First-principles data

[HSEsol] Mg27Cd8SiTe36 in P-4m2: calculated band gap with SOC = 1.38 eV, density = 4.28 g cm⁻³, decomposition energy (negative if stable) = 28 meV atom⁻¹
[r2SCAN] SrCaO(O2) in P4/nmm: shear modulus G = 56 GPa, Young's modulus = 141 GPa